Computed values

1. the gas-phase dissociative ionization e⁻ + SbH2(NHMe) → SbH2⁺ + NHMe + 2 e⁻: PBE0-D3(BJ)//ωB97X-D3(BJ) (remark: not checked against measurements) thermodynamic threshold energy at 0 K 10.94 eV
2. zinc blende BN, H interstitial, defect charge +1, Cs point symmetry: r2SCAN meta-GGA H-N bond distance at the defect site 1.004 angstrom, H···N distance from the defect H atom to the nearest acceptor it points toward 1.735 angstrom, total spin moment m_spin 0 μB
3. wurtzite Al0.75Sc0.25N doped with Ge (12.5% of cation sites), charge-compensated by cation vacancies (4.17% of cation sites), stress-free, single Al28Sc12Ge6N48 special quasirandom structure, lowest-barrier path found without constraints for polarization reversal in 48 formula units: r²SCAN+rVV10 V/N_cation at the transition state 22.86 Å3, ratio of lattice constants c/a at the transition state 1.532, theoretical energy gap (at the transition state) 2.94 eV
4. amorphous In-Ga-Zn-O (In:Ga:Zn = 3:2:1), O atom (bonded to 2 In and 1 Zn; 3.77 Å from the defect) at interstitial H (charge +1; as a hydroxyl; nearest metals Ga at 2.4 Å, Ga at 2.7 Å, In at 2.8 Å, Ga at 3.1 Å and Ga at 3.4 Å): LAK on r²SCAN geometries (remark: such values missed their lab check; a learned potential made the glass) electric quadrupole coupling constant C_Q of the O-17 nucleus 5.84 MHz
5. C15 LaNi2 [Fd-3m], r2SCAN lattice parameters and atomic positions: r2SCAN meta-GGA Sharvin conductance per unit area through the (001) plane 0.424 ×10¹⁵ S/m², Sharvin conductance per unit area through the (110) plane 0.478 ×10¹⁵ S/m², Sharvin conductance per unit area through the (111) plane 0.498 ×10¹⁵ S/m²
6. gas-phase dissociative electron attachment e⁻ + AlH2Me → AlH2⁻ + CH3: r²SCAN-D4//ωB97X-D3(BJ) (remark: not checked against measurements) thermodynamic threshold energy at 0 K 2.29 eV
7. non-crystalline InGaZnO4, O atom (bonded to 2 In, 1 Ga and 1 Zn; 3.93 Å from the defect) at an O vacancy (charge +2; the missing O was bonded to 2 In and 1 Zn; nearest metals In at 2.0 Å, In at 2.1 Å, Zn at 2.8 Å, Zn at 3.5 Å and Ga at 3.6 Å): r2SCAN meta-GGA (remark: such values missed their lab check; a learned potential made the glass; includes a lasting rearrangement of the glass) electric quadrupole coupling constant C_Q of the O-17 nucleus 1.13 MHz, ηQ 0.79
8. reaction SiH3SiHSiH3* → SiH3SiH* + SiH3* on Mo/Si-terminated tetragonal MoSi2(110): RPBE//rev-vdW-DF2 (remark: an adsorbate has partly split) energy barrier for the surface reaction from the adsorbed initial state 0.53 eV
9. amorphous ternary oxide containing gallium and zinc in a mole ratio of 5 to 1, Ga atom (neighbours O at 1.81, 1.82 and 1.84 Å; H at 1.56 Å; nearest metal Ga at 2.81 Å; 1.56 Å from the defect) at an O vacancy holding two H (charge +2; as one H on metal and a hydroxyl; the missing O was bonded to 3 Ga; nearest metals Ga at 1.8 Å, Ga at 1.9 Å, Ga at 2.2 Å, Ga at 3.4 Å and Ga at 3.7 Å): LAK on r²SCAN geometries (remark: such values missed their lab check; a learned potential made the glass) ⁷¹Ga NMR quadrupolar coupling parameter C_Q -13.7 MHz, ηQ 0.88
10. Al(C2H5)2(dmap) adsorbed on Al-terminated θ-CuAl2(001), dmap: 1-dimethylamino-2-propoxide: detailed balance with unit sticking on optB88-vdW//rev-vdW-DF2 (remark: the same calculation in rev-vdW-DF2 missed its lab check on binding energies) log₁₀ of the desorption rate coefficient in s⁻¹ at 200 °C -1.0, log₁₀ of the desorption rate coefficient in s⁻¹ at 300 °C 2.5, log₁₀ of the desorption rate coefficient in s⁻¹ at 400 °C 4.8
11. MoP [P-6m2], free-standing 0.8 nm thick (0001) film, 5 atomic layers, both faces Mo-terminated, with 5.5 F atoms/nm² adsorbed in an ordered layer on the top face, 300 K, current along [11-20], by projection on atomic spheres: r2SCAN meta-GGA fraction of the ballistic conductance carried by the adsorbed F atoms 0.8 %, relative contribution of atomic layer 1 from the top (molybdenum) to the ballistic conductance 34.2 %, relative contribution of atomic layer 2 from the top (phosphorus) to the ballistic conductance 0.8 %, relative contribution of atomic layer 3 from the top (molybdenum) to the ballistic conductance 31.3 %, relative contribution of atomic layer 4 from the top (phosphorus) to the ballistic conductance 1.0 %, relative contribution of atomic layer 5 from the top (molybdenum) to the ballistic conductance 31.9 %
12. beta-Ga2O3 [C2/m], N substituting for O complexed with Li substituting for Ga, lowest-energy configuration for each charge state: HSE06 hybrid DFT (remark: the supercell may bias an open shell's anisotropy; not checked against measurements) strain derivative of the defect formation energy, dE_f/dε, for biaxial tension in the (001) plane, q = +2, EF at the VBM -145 meV/%, dE_f/dε (uniaxial stress ∥ [100], tensile ε > 0, q = +2, EF = E_VBM) -63 meV/%
13. gas-phase dissociative electron attachment e⁻ + PdCp(OH) → Pd(OH) + Cp⁻: B2GP-PLYP-D3(BJ)//ωB97X-D3(BJ) (remark: not checked against measurements; a ground state's spin is unsure) thermodynamic threshold energy at 0 K 0.55 eV
14. gas-phase reaction Hf(MeCp)2(CH3)2 + cyclo[OSiH2OSiH2] → Hf(OSiH2OSiH2CH3)(MeCp)2(CH3), second reactant: a molecular model of a siloxane ring of two Si; surface modeled: silica: PBE0-D3(BJ)//ωB97X-D3(BJ) (remark: not checked against measurements) enthalpy of the singlet transition state relative to the separated reactants at 298 K 3.6 kJ/mol
15. chlorinated monoclinic HfO2(-111), with 9.2 Cl per nm², reaction Hf(OCH3)4* → Hf vacancy + Hf(OCH3)4(g) at a top Hf atom (originally bonded to 4 O and 3 Cl), 1.31 nm² cell: RPBE//r²SCAN+rVV10 (remark: not checked against measurements; a state may be metastable; includes the strain of a crowded layer; may include a rearrangement of the surface) energy required for desorption of the etch product 0.64 eV
16. gas-phase reaction Mo(NEt2)6 → Mo(NEt2)5 + NEt2: a collision-limit estimate on ωB97M-V//PBE0-D3(BJ) (remark: not checked against measurements; a species has a lower, rearranged form; at the collision or kT/h limit) maximum possible log10 k∞ at 200 °C, k∞ in s⁻¹ 13.0, maximum possible log10 k∞ at 300 °C, k∞ in s⁻¹ 13.1, maximum possible log10 k∞ at 400 °C, k∞ in s⁻¹ 13.1